Computed values

tetragonal Rh3CuIn4 [I4/mmm] by r²SCAN -> principal EFG component V_zz at the Cu site 2.52 ×10²¹ V/m², Cu quadrupolar asymmetry parameter η_Q 0.00, abs(C_Q) for Cu 13.4 MHz, highest nuclear quadrupole resonance frequency of copper 6.71 MHz, principal EFG component V_zz at the In site 6.14 ×10²¹ V/m², In quadrupolar asymmetry parameter η_Q 0.29
ScTeCl [Pmmn] by r²SCAN+rVV10 -> principal EFG component V_zz at the Sc site 1.78 ×10²¹ V/m², Sc quadrupolar asymmetry parameter η_Q 0.47, abs(C_Q) for Sc 9.46 MHz, highest nuclear quadrupole resonance frequency of scandium 1.98 MHz, principal EFG component V_zz at the Te site 5.63 ×10²¹ V/m², Te quadrupolar asymmetry parameter η_Q 0.82
anti-CdCl2-type yttrium hypocarbide by r²SCAN+rVV10 -> principal EFG component V_zz at the Y site -1.41 ×10²¹ V/m², Y quadrupolar asymmetry parameter η_Q 0.00, principal EFG component V_zz at the C site 0.77 ×10²¹ V/m², C quadrupolar asymmetry parameter η_Q 0.00
Ca5Rh2Sn [I4/mcm] by r²SCAN -> principal EFG component V_zz at the Rh site 2.89 ×10²¹ V/m², Rh quadrupolar asymmetry parameter η_Q 0.63, principal EFG component V_zz at the Sn site 0.26 ×10²¹ V/m², Sn quadrupolar asymmetry parameter η_Q 0.00
C16H17NO4 [P21] by r²SCAN+rVV10 -> principal EFG component V_zz at the N site -7.44 ×10²¹ V/m², N quadrupolar asymmetry parameter η_Q 0.46, abs(C_Q) for N 3.68 MHz, highest nuclear quadrupole resonance frequency of nitrogen 3.18 MHz
triclinic Mg4Ag2Zn2Ga [P-1] by r²SCAN -> principal EFG component V_zz at the Ag site 1.82 ×10²¹ V/m², Ag quadrupolar asymmetry parameter η_Q 0.24, principal EFG component V_zz at the Zn site -3.30 ×10²¹ V/m², Zn quadrupolar asymmetry parameter η_Q 0.87, abs(C_Q) for Zn 9.74 MHz, highest nuclear quadrupole resonance frequency of zinc 2.63 MHz
SmPt3B [P4mm] by r²SCAN -> principal EFG component V_zz at the B site -0.76 ×10²¹ V/m², B quadrupolar asymmetry parameter η_Q 0.00, abs(C_Q) for B 0.746 MHz, highest nuclear quadrupole resonance frequency of boron 0.373 MHz
monoclinic In3AsP2 [Cc] by r²SCAN+rVV10 -> principal EFG component V_zz at the As site -0.47 ×10²¹ V/m², As quadrupolar asymmetry parameter η_Q 0.51, abs(C_Q) for As 3.54 MHz, highest nuclear quadrupole resonance frequency of arsenic 1.85 MHz